We ran r2SCAN meta-GGA on V_O defect in the interface region of a-La₂O₃ on a-SiO₂ (at a depth of 0.3 Å in amorphous SiO₂ from interface 1, with 2 La and 1 Si nearest neighbors) (remark: one site in one model; a metastable level in HSE06; not converged with the cell's size; the same calculation in HSE06 missed its lab check) and found that its Et − Ev (+2/+1), a-La₂O₃ is 1.99 eV.